Calculated properties

[RPBE at r2SCAN's lattice] baddeleyite (zirconia), point defect Fᵢ, charge -1, C1 symmetry, atom: the defect's F, with 3 Zr and 6 O as neighbours: Einstein frequency along the stiffest axis (all other atoms fixed, 72-site supercell, single k-point) = 436 cm^-1
[PBEsol at r2SCAN's lattice] 4H-silicon carbide in P6₃mc, hexagonal, P_Si-Mg_Si complex, 4H polytype, charge +1, C1 symmetry, atom: the defect's P, with 4 C as neighbours: ω_E (stiffest axis, all other atoms clamped) = 552 cm^-1
[r²SCAN] wurtzite aluminum nitride in P6₃mc, hexagonal, Nᵢ-Hᵢ complex, charge +1, C1 symmetry, atom: the defect's H, with 1 N as neighbours: ω_E (stiffest axis, all other atoms clamped) = 3075 cm^-1, ν̃_E (intermediate-stiffness axis, all other atoms fixed) = 1474 cm^-1, lowest vibrational wavenumber from the single-atom partial Hessian (all other atoms frozen) = 1047 cm^-1